Al2S2Se quintuple layer of α-In2Se3 type (S-Al-Se-Al-S from the top), clamped-lattice coherent switching out of the fourfold-below, sixfold-above state, path coordinate s taken over all atoms by r²SCAN+rVV10 (remark: not checked against measurements) -> energy relative to the start at s = 2.02 Å 53.6 meV per 5-atom cell, energy relative to the start at s = 2.32 Å 47.2 meV per 5-atom cell